With DFT-PBEsol, we obtain for Cd4ZnSTe4 (Imm2) a B_0 of 47 GPa.
With DFT-r2SCAN, we obtain for IrBi2 (C2/m) a B_0 of 39 GPa.